| Crystal | Symmetry | System | Theory | Remark | Result |
|---|---|---|---|---|---|
| CaMgMo2O8 | P422 | - | WC | doubtful | hole mass (harmonic mean over directions) 1.818 m_e |
| Ag2HgSiSSe3 | Cm | As substituting for S, 1 in 4 | hybrid DFT (HSE06) | - | calculated widest gap near the Fermi level 0.414 eV; calculated gap between filled and empty levels 0.000 eV |
| La₂Cu₂Ga(100) slab | Immm, no. 71 | 8.6 Å thick layer | r2SCAN+SOC | - | calculated band gap 0.00 eV |
| Ti₃Co₅Al₂ | P4/mmm, no. 123 | - | DFT-PBEsol | - | density of states within about 0.2 eV of the Fermi level 0.708 states/eV per atom; spin polarisation near the Fermi level 16.60 %; largest spin moment on one atom 0.932 μB |
| Rb₂KCu₃P₂ | R3̄m, no. 166 | - | DFT (r2SCAN) | - | elastic constant C33 51.97 GPa; elastic constant C44 11.44 GPa; Poisson's ratio (Hill average) 0.354; longitudinal speed of sound in a polycrystal 3.213 km/s; transverse speed of sound in a polycrystal 1.528 km/s; elastic Debye temperature 174.6 K |
| La₆Sn₃O₂(101) slab | I4/mmm, no. 139 | 9.5 Å thick layer | WC | doubtful: it includes the strain energy of another functional's geometry | surface energy 0.82 J/m² |
| CaCrF₆ | R3̄, no. 148 | Zn substitutional on Ca (Zn_{Ca}), sublattice concentration 1/4 | r2SCAN+rVV10 | doubtful | calculated widest gap near the Fermi level 1.221 eV |
| Al₂PSb(112̄0) slab | R3m, no. 160 | 4.1 Å thick layer | BEEF-vdW | - | ionization energy 5.76 eV |